DFT results

r²SCAN predicts that orthorhombic CdPbSn2Te4 (Pmmm, orthorhombic) has a density of 6.965 g cm⁻³, an average distance from each atom to its closest neighbor of 3.117 Å, an a of 4.465 Å, a unit-cell parameter b of 6.375 Å, a c lattice constant of 8.940 Å and an average distance from Te to its 6 nearest neighbors of 3.170 Å.
r²SCAN gives PbGeSi2O8 (Immm) a density of 6.649 g cm⁻³, an average distance from each atom to its closest neighbor of 1.833 Å, an a of 5.837 Å, a unit-cell parameter b of 6.185 Å, a c lattice constant of 6.419 Å and a mean bond length between the Pb site and its 6 nearest neighbours of 2.083 Å.
rVV10 gives trigonal S3TaTeZr (P3m1, trigonal) a density of 5.886 g cm⁻³, an average distance from each atom to its closest neighbor of 2.608 Å, an a of 3.574 Å, a c lattice constant of 12.65 Å and a mean bond length between the Zr site and its 6 nearest neighbours of 2.603 Å.
HSE predicts that hexagonal GaNaSn (P6_3/mmc, hexagonal) has a density of 4.167 g cm⁻³, an average distance from each atom to its closest neighbor of 2.909 Å, an a of 4.490 Å, a c lattice constant of 9.652 Å and a mean bond length between the Sn site and its 3 nearest neighbours of 2.592 Å.
r²SCAN gives triclinic nickel tungstate (P-1, triclinic) (remark: not the ground state) a density of 8.004 g cm⁻³, an average distance from each atom to its closest neighbor of 1.874 Å, a unit-cell parameter b of 4.902 Å, a c lattice constant of 5.661 Å and a mean bond length between the Ni site and its 4 nearest neighbours of 2.039 Å.
r²SCAN gives hexagonal AuP2Zr6 (P-62m, hexagonal) a density of 7.558 g cm⁻³, an average distance from each atom to its closest neighbor of 2.788 Å, an a of 7.409 Å, a c lattice constant of 3.727 Å and a mean bond length between the Au site and its 6 nearest neighbours of 2.721 Å.
GGA-PBEsol gives hexagonal GeNiY (P6_3/mmc, hexagonal) a density of 6.897 g cm⁻³, an average distance from each atom to its closest neighbor of 2.592 Å, an a of 4.151 Å, a c lattice constant of 7.108 Å and a mean bond length between the Ge site and its 3 nearest neighbours of 2.396 Å.
HSE06+D3 predicts that α-carbon monoxide has a density of 1.056 g cm⁻³, an average distance from each atom to its closest neighbor of 1.131 Å, a shortest O nearest-neighbour distance of 1.131 Å and a maximum first-shell O–neighbour separation r_max of 1.131 Å. In the lab, it shows a density of 1.028 g/cm³ (α, 21 K).
HSE gives Cs3AuCl2 (I4/mmm) a density of 4.010 g cm⁻³, an average distance from each atom to its closest neighbor of 3.521 Å, an a of 5.068 Å, a c lattice constant of 21.50 Å and a mean bond length between the Cl site and its 6 nearest neighbours of 3.570 Å.
r²SCAN gives cubic cadmium oxide (Pm-3n, cubic) a density of 5.254 g cm⁻³, an average distance from each atom to its closest neighbor of 2.208 Å, an a of 6.245 Å and a mean bond length between the Cd site and its 4 nearest neighbours of 2.208 Å. Measurements on CdO (Fm-3m) find a density of 8.15 g/cm³ (293 K, crystalline).
r²SCAN gives LaY3 (P-6m2) a density of 4.855 g cm⁻³, an average distance from each atom to its closest neighbor of 3.573 Å, an a of 3.719 Å, a c lattice constant of 11.59 Å and a mean bond length between the Y site and its 12 nearest neighbours of 3.651 Å.
r²SCAN predicts that tetragonal BrLaO2Pb (I4mm, tetragonal) has a density of 6.832 g cm⁻³, an average distance from each atom to its closest neighbor of 2.564 Å, an a of 4.103 Å, a c lattice constant of 13.23 Å and a mean bond length between the La site and its 4 nearest neighbours of 2.340 Å.
r²SCAN gives cubic In4NP3 (P-43m, cubic) a density of 5.142 g cm⁻³, an average distance from each atom to its closest neighbor of 2.357 Å, an a of 5.676 Å, an average distance from P to its 4 nearest neighbors of 2.534 Å and an average distance from N to its 4 nearest neighbors of 2.251 Å.
r²SCAN gives hexagonal BMo2P (P6_3/mmc, hexagonal) a density of 7.551 g cm⁻³, an average distance from each atom to its closest neighbor of 2.285 Å, an a of 3.256 Å, a c lattice constant of 11.20 Å and a mean bond length between the Mo site and its 6 nearest neighbours of 2.350 Å.
GGA-PBEsol gives tetragonal N6NbZr5 (P4/mmm, tetragonal) a density of 7.569 g cm⁻³, an average distance from each atom to its closest neighbor of 2.240 Å, an a of 3.197 Å, a c lattice constant of 13.59 Å and a mean bond length between the Nb site and its 6 nearest neighbours of 2.256 Å.
GGA-PBEsol gives Zn5SSe2Te2 (R3m) a density of 6.587 g cm⁻³, an average distance from each atom to its closest neighbor of 2.640 Å, an a of 3.763 Å, a c lattice constant of 47.63 Å and a mean bond length between the Zn site and its 6 nearest neighbours of 2.695 Å.